Calculated properties

(01-1) Hf2 Mo1 O6 surface (No. 2), top layer O, then O and Hf2MoO2
functional: r2SCAN+U
outer atoms move out from slab middle (O): 0.13 Å

(111) cubic Laves phase SrRh2 surface, top layer Rh, then Sr
functional: r2SCAN
work function: 2.7 eV

(010) Ag2 Mg10 Y1 surface (No. 69), top layer 2 Mg, then 2 Mg and 2 Ag
functional: r2SCAN
work function: 3.5 eV

(010) Ba3 P4 Zn2 surface (No. 12), top layer Ba3 P4 Zn2, then Ba3 P4 Zn2
functional: r2SCAN+rVV10
work function: 2.9 eV

monoclinic ZnSiO3 pyroxene, Zn antisite on the Si site (Zn(Si)), in the growth environment that most promotes this defect
functional: r2SCAN with HSE06 band edges
remark: further charges may be stable
formation energy with Fermi level at valence band top (charge 0): 4.17 eV
formation energy with Fermi level at valence band top (charge -1): 5.22 eV
formation energy with Fermi level at valence band top (charge -2): 7.98 eV

rock-salt SrO, H interstitial (H(i)), in the growth environment that most promotes this defect
functional: r2SCAN with HSE06 band edges
formation energy with Fermi level at valence band top (charge +1): -1.24 eV
formation energy with Fermi level at valence band top (charge -1): 5.54 eV

C3 O9 Y2 (No. 199), Co at the Y position (Co(Y))
functional: r2SCAN with HSE06 band edges
remark: further charges may be stable
transition level above valence band (+3/+2): 0.17 eV
transition level below conduction band (+3/+2): 7.56 eV
transition level above valence band (+2/+1): 0.85 eV
transition level below conduction band (+2/+1): 6.88 eV
transition level above valence band (+1/0): 1.91 eV
transition level below conduction band (+1/0): 5.82 eV

(100) C15 HfW2 surface (No. 227), top layer 2 W, then Hf
functional: r2SCAN
work function: 4.0 eV

(1110) Cd1 Se5 Zn4 surface (No. 119), top layer Cd1 Se5 Zn4, then Cd1 Se5 Zn4
functional: r2SCAN
surface energy: 0.4 J/m2

GdNi0.5Fe0.5O3 (No. 62), random-alloy phase
functional: r2SCAN+U
mean nearest neighbour distances (Ni–O): 2.00 Å
mean nearest neighbour distances (Fe–O): 1.99 Å

BaMg2Sb2 (P-3m1), Li on Mg's site, in the growth that favours it most
functional: r2SCAN+rVV10 with HSE06 band edges
formation energy with Fermi level in mid gap: 0.24 eV

ilmenite-type MgSnO3 (R-3), Sn vacancy, in the growth that favours it most
functional: r2SCAN with HSE06 band edges
formation energy with Fermi level at valence band top (charge +4): 3.76 eV
formation energy with Fermi level at valence band top (charge +2): 4.20 eV
formation energy with Fermi level at valence band top (charge +1): 5.06 eV
formation energy with Fermi level at valence band top (charge 0): 6.95 eV
formation energy with Fermi level at valence band top (charge -3): 14.44 eV
formation energy with Fermi level at valence band top (charge -4): 18.52 eV